Simulation summary

Calculations on CH<sub>3</sub>OH* → CH<sub>2</sub>OH* + H* on Mo(110) precovered with 2.7 CH<sub>2</sub>CHCH<sub>2</sub>/nm² (supercell area of 1.12 nm²) with harmonic transition-state theory on r2SCAN+rVV10//rev-vdW-DF2 (remark: the same calculation in rev-vdW-DF2 missed its lab check on clean surfaces' barriers) yield a base-10 logarithm of the forward reaction rate constant in s⁻¹ at 200 °C of 5.4, a base-10 logarithm of the forward reaction rate constant in s⁻¹ at 300 °C of 6.7, a base-10 logarithm of the forward reaction rate constant in s⁻¹ at 400 °C of 7.6 and a base-10 logarithm of the per-site reverse rate constant in s⁻¹ at 300 °C and unit coverages of 2.0. Calculations on the gas-phase ion-pair formation e⁻ + Hdmamp → (CH3)2NCHC(CH3)2OH⁺ + H⁻ + e⁻ (parent molecule: 1-dimethylamino-2-methyl-2-propanol) with PBE0-D3(BJ)//ωB97X-D3(BJ) (remark: not checked against measurements) yield a thermodynamic threshold (T = 0 K) of 8.37 eV. With r2SCAN + T-matrix and Boltzmann transport, we obtain for substitutional Br on the C site in 4H-SiC (P6<sub>3</sub>mc) (4H phase, defect on the C h site, charge state +3, without free-carrier scattering, orientationally averaged) (remark: this method missed its lab check on dopants that give free carriers; the defect's scattering is probably a little low) a κ<sub>L</sub> at room temperature with 1 × 10¹⁷ defects/cm³ of 426 W/(m·K), a 300 K lattice thermal conductivity at a defect density of 1E18 cm-3 of 403 W/(m·K), a lattice thermal conductivity κ<sub>l</sub> (300 K, 1e19 defects/cm³) of 314 W/(m·K) and a lattice thermal conductivity κ<sub>L</sub> (300 K, 1e20 defects/cm³) of 166 W/(m·K). Calculations on substitutional La on the Si site in β-Si<sub>3</sub>N<sub>4</sub> with DFT-HSE06 (remark: less sure for a partly filled d or f shell; the host's gap may be too narrow; not checked against measurements) yield an E(0/-) - E<sub>VBM</sub> of 1.83 eV and an E<sub>CBM</sub> - E(0/-) of 3.94 eV.